Simulation summary

HSE06 gives LuAg$_{2}$GaS$_{4}$ (space group I$\bar{4}$) a heat of formation of -1.0 eV per atom.
LDA predicts that PbB$_{2}$HfO$_{6}$ (space group R$\bar{3}$) has a heat of formation of -2.9 eV per atom.
r2SCAN predicts that HfZr$_{2}$Au (space group P4/mmm) has a heat of formation of -0.3 eV per atom.
HSE06 predicts that GaO (space group Immm) (remark: doubtful: it includes the strain energy of another functional's geometry) has a heat of formation of -1.6 eV per atom.
HSE06 gives Cd$_{4}$PbS$_{5}$ (space group I4/mmm) a heat of formation of -0.6 eV per atom.
r²SCAN+D4 predicts that Na2LiAu3C6 (space group R32) (remark: doubtful: it includes the strain energy of another functional's geometry) has a heat of formation of 0.2 eV per atom.
SOGGA gives LaNiAl3 (space group I4mm) a heat of formation of -0.5 eV per atom.
PBEsol gives TaNbW4Mo2 (space group P-4m2) a heat of formation of -0.1 eV per atom.
PBEsol gives CsRhSe$_{2}$ (space group R3m) a heat of formation of -0.7 eV per atom.
HSE06 gives LaYSb$_{2}$B$_{2}$N$_{2}$ (space group P4mm) (remark: doubtful: it includes the strain energy of another functional's geometry) a heat of formation of -0.4 eV per atom.
HSE06 predicts that ordered PbSe$_{0.8}$Te$_{0.2}$ (space group C2/m) (remark: doubtful: it includes the strain energy of another functional's geometry) has a heat of formation of -0.6 eV per atom.
r²SCAN+SOC gives Sr2N2H (space group C2/c) (remark: doubtful: it includes the strain energy of another functional's geometry) a heat of formation of -0.6 eV per atom.
PBEsol gives Na$_{2}$Ag$_{2}$ThS$_{4}$ (space group C2/m) a heat of formation of -1.1 eV per atom.
LDA gives LiCuZnSnS$_{2}$Se$_{2}$ (space group P1) (remark: doubtful: it includes the strain energy of another functional's geometry) a heat of formation of -0.7 eV per atom.
HSE06 predicts that Cs$_{2}$HgBr$_{3}$Cl (space group Cm) has a heat of formation of -1.4 eV per atom.
r2SCAN predicts that Mo3Cr5 (space group P4/mmm) has a heat of formation of 0.2 eV per atom.